Formula & System & Functional & Remark & σ$_p$ (direct multiphonon, 300 K, q = -1) [cm²] \\
\hline
baddeleyite-type hafnium dioxide & carbon-hydrogen pair ($\mathrm{C_{O}}$–$\mathrm{H_{i}}$), at the O site with 4 Hf neighbors (average distance 2.20 Å), spin moment 1 μB in the 0 charge state and 0 μB in the -1 charge state, with the 0 charge state in a metastable structure & HISS + one-dimensional multiphonon theory with HSE06 coupling & one charge is never the lowest (negative U); the host also self-traps holes; other routes probably dominate; such values missed their lab check badly, and real capture can be far faster & 9.1e-24 \\